First-principles data

MgCd2Sc6In3 [C2/m]
functional: hybrid DFT (HSE06)
remark: doubtful: the cell and its end members may not have kept one structure
energy of mixing from MgSc2In and CdSc2In in the P4/mmm structure: 3.555 meV/atom